- Nd2Pd3Sb4 in P4/nmm, no. 129: r2SCAN+rVV10 formation energy from the elements -0.91 eV atom⁻¹
- Ba2MgIrO6 in P-3m1, no. 164: DFT-r2SCAN formation energy from the elements -2.30 eV atom⁻¹
- Rb2FeAl3 in P4/nmm, no. 129: DFT-r2SCAN formation energy from the elements 0.03 eV atom⁻¹
- Li23Mg6V3N16 in I-43m, no. 217: DFT-r2SCAN formation energy from the elements -0.79 eV atom⁻¹
- Ti5Fe3Rh5Sn5 in I-4m2, no. 119: DFT (LDA) formation energy from the elements -0.54 eV atom⁻¹
- Cs4AgSb2Cl12 in P4/mmm, no. 123: HSEsol formation energy from the elements -1.43 eV atom⁻¹
- Sc2In3Ti6S16 in R3m, no. 160: DFT-r2SCAN formation energy from the elements -1.47 eV atom⁻¹
- ordered Hg0.5Cd0.5O in Pmma, no. 51: r2SCAN+rVV10 formation energy from the elements -0.81 eV atom⁻¹
- BaLa2MoO6 in P21: DFT-r2SCAN formation energy from the elements -3.05 eV atom⁻¹
- YMgIr in Pnma, no. 62: DFT-r2SCAN formation energy from the elements -0.72 eV atom⁻¹
- FeSbO4 in I41md: r2SCAN+U+rVV10 formation energy from the elements -1.70 eV atom⁻¹
- YMo2N3 in P2/m: DFT-r2SCAN formation energy from the elements -0.77 eV atom⁻¹